We ran rev-vdW-DF2 on the step Ir(acac)(CO)2* → Ir(CH3C(O)CC(CH3)O)(CO)2* + H* on the (211) surface of iridium precovered with 2.2 Si atoms per square nanometre (1.82 nm² cell, acac: acetylacetonate) (remark: this method missed its lab check on clean surfaces' barriers; it binds differently on the clean surface) and found that its TS energy shift, covered minus clean surface, gas-referenced is 0.64 eV. We ran RPBE//rev-vdW-DF2 on the CH3CH(CH3)OH* → CH3C(CH3)OH* + H* step on the (0001) facet of Ru precovered with 2.9 TMM per nm² (1.02 nm² cell, tmm: trimethylenemethane) (remark: it binds differently on the clean surface) and found that its TS energy shift, covered minus clean surface, gas-referenced is 1.97 eV. When the reaction HCHO* → HCO* + H* on Mo(110) precovered with 2.3 (EtCp) per nm² (1.75 nm² cell) is calculated with rev-vdW-DF2 (remark: this method missed its lab check on clean surfaces' barriers; the clean surface's cell may differ in width), the TS energy shift, covered minus clean surface, gas-referenced is 0.31 eV. When the reaction SiCl2* → SiCl* + Cl* on Co/Si-terminated CoSi(100) precovered with 10.2 O per nm² (1.17 nm² cell) is calculated with optB88-vdW//rev-vdW-DF2 (remark: the same calculation in rev-vdW-DF2 missed its lab check on clean surfaces' barriers; the saddle has no imaginary mode on a rigid slab; the surface itself rearranges; counts from the reactant's rearranged layer; may include a further rebuilding of the surface; the top lies below the separated reactants or products), the TS energy shift, covered minus clean surface, gas-referenced is -0.21 eV. We ran optB88-vdW//rev-vdW-DF2 on the reaction Rh(acac)(cod)* → Rh(cyclo[CH2CH2CHCHCH2CHCHCH])(acac)* + H* on Rh(211) precovered with 4.5 Si per nm² (1.78 nm² cell, acac: acetylacetonate, cod: 1,5-cyclooctadiene) (remark: the same calculation in rev-vdW-DF2 missed its lab check on clean surfaces' barriers; the clean surface was searched harder than the layer; it binds differently on the clean surface) and found that its TS energy shift, covered minus clean surface, gas-referenced is 0.84 eV. When the elementary step SiH3Cl* → SiH2Cl* + H* on TaSi2(10-12) (Si termination) with CH3O pre-adsorbed at 7.9 per nm² (1.53 nm² cell) is calculated with optB88-vdW//rev-vdW-DF2 (remark: the same calculation in rev-vdW-DF2 missed its lab check on clean surfaces' barriers; the layer has a lower arrangement that the search missed; the saddle has no imaginary mode on a rigid slab; the surface itself rearranges; the search may have missed a lower arrangement of the layer; may include a further rebuilding of the surface; the saddle is mainly another motion than the bond's breaking), the TS energy shift, covered minus clean surface, gas-referenced is 0.66 eV. We ran RPBE//rev-vdW-DF2 on the reaction Co(iPr-dad)2* → Co(iPr-dad)* + iPr-dad* on Si-terminated CoSi2(111) precovered with 6.1 H per nm² (1.49 nm² cell, iPr-dad: 1,4-diisopropyl-1,4-diazabutadiene) (remark: a structure isn't fully relaxed) and found that its TS energy shift, covered minus clean surface, gas-referenced is 1.52 eV. We ran RPBE//rev-vdW-DF2 on the reaction Cu(P(CH3)3)(Cp)* → Cu(P(CH3)3)* + (Cp)* on Al-terminated θ-CuAl2(001) precovered with 6.0 C2H5 per nm² (1.83 nm² cell) (remark: the saddle has no imaginary mode on a rigid slab; the surface itself rearranges; the layer rearranges into a higher form than its reference, and a lower one may exist; the search may have missed a lower arrangement of the layer; getting through the layer probably has a higher barrier; it binds differently on the clean surface) and found that its TS energy shift, covered minus clean surface, gas-referenced is 5.12 eV.